{"formula": "MgMo2Au3", "sg": "#123", "xc": "r²SCAN", "bulk resistivity × MFP, c direction [10⁻¹⁶ Ω m²]": 26.08}
{"formula": "CsRbInGaO4", "sg": "I-4", "case": "at 6 GPa", "xc": "optB88-vdW", "volume [Å³ per atom]": 17.4}